Simulation summary

Within Boltzmann equation in r2SCAN, with O's mass set to 4, Ga2GeO5 [I41/amd] (temperature: 300, mass of: O, mass: 4.0) is found to have a directionally averaged κL at 300 K from the r2SCAN phonon BTE with one element's mass altered of 6.21 W m-1 K-1, a largest principal value of the r2SCAN BTE lattice thermal conductivity tensor at 300 K with the mass of one element artificially altered of 8.05 W m-1 K-1, a r2SCAN BTE phonon thermal conductivity κph in the direction of poorest heat conduction at 300 K, with one element assigned a different mass of 2.53 W m-1 K-1, a lattice thermal conductivity anisotropy κ_max/κ_min at 300 K with one element's mass changed (BTE, r2SCAN) of 3.19, an orientationally averaged lattice thermal conductivity κl at 300 K with monoisotopic elements and mass substitution on one species (Peierls–Boltzmann equation, r2SCAN) of 6.26 W m-1 K-1 and a mean relative phonon linewidth at 300 K (BTE, r2SCAN, one element's mass changed) of 3.26 %. SrPo [Fm-3m] (temperature: 300, mass of: Sr, mass: 20.0) was studied in Boltzmann equation in r2SCAN, with Sr's mass set to 20, where its directionally averaged κL at 300 K from the r2SCAN phonon BTE with one element's mass altered equals 8.24 W m-1 K-1, its largest principal value of the r2SCAN BTE lattice thermal conductivity tensor at 300 K with the mass of one element artificially altered equals 8.24 W m-1 K-1, its r2SCAN BTE phonon thermal conductivity κph in the direction of poorest heat conduction at 300 K, with one element assigned a different mass equals 8.24 W m-1 K-1, its lattice thermal conductivity anisotropy κ_max/κ_min at 300 K with one element's mass changed (BTE, r2SCAN) equals 1.00, its orientationally averaged lattice thermal conductivity κl at 300 K with monoisotopic elements and mass substitution on one species (Peierls–Boltzmann equation, r2SCAN) equals 8.25 W m-1 K-1 and its mean relative phonon linewidth at 300 K (BTE, r2SCAN, one element's mass changed) equals 3.54 %. the copper gallium sulfide Cu3GaS4 [I-42m] (temperature: 300, mass of: Ga, mass: 165.0) was studied in Boltzmann equation in r2SCAN, with Ga's mass set to 165 (remark: without scattering by electrons; metallic, and in good metals electrons carry most of the heat; the lattice part leaves out scattering by electrons, so may be too high), where its directionally averaged κL at 300 K from the r2SCAN phonon BTE with one element's mass altered equals 17.04 W m-1 K-1, its largest principal value of the r2SCAN BTE lattice thermal conductivity tensor at 300 K with the mass of one element artificially altered equals 17.61 W m-1 K-1, its r2SCAN BTE phonon thermal conductivity κph in the direction of poorest heat conduction at 300 K, with one element assigned a different mass equals 16.75 W m-1 K-1, its lattice thermal conductivity anisotropy κ_max/κ_min at 300 K with one element's mass changed (BTE, r2SCAN) equals 1.05, its orientationally averaged lattice thermal conductivity κl at 300 K with monoisotopic elements and mass substitution on one species (Peierls–Boltzmann equation, r2SCAN) equals 17.80 W m-1 K-1 and its r2SCAN phonon thermal conductivity in the a direction at 300 K from Boltzmann transport theory with one element's mass artificially altered equals 16.75 W m-1 K-1. Within Boltzmann equation in r2SCAN+rVV10, with Al's mass set to 127.6, AlSiTe [R-3m] (temperature: 300, mass of: Al, mass: 127.6) is found to have a directionally averaged κL at 300 K from the r2SCAN phonon BTE with one element's mass altered of 21.61 W m-1 K-1, a largest principal value of the r2SCAN BTE lattice thermal conductivity tensor at 300 K with the mass of one element artificially altered of 31.41 W m-1 K-1, a r2SCAN BTE phonon thermal conductivity κph in the direction of poorest heat conduction at 300 K, with one element assigned a different mass of 2.01 W m-1 K-1, a lattice thermal conductivity anisotropy κ_max/κ_min at 300 K with one element's mass changed (BTE, r2SCAN) of 15.65, an orientationally averaged lattice thermal conductivity κl at 300 K with monoisotopic elements and mass substitution on one species (Peierls–Boltzmann equation, r2SCAN) of 23.42 W m-1 K-1 and a mean relative phonon linewidth at 300 K (BTE, r2SCAN, one element's mass changed) of 0.44 %.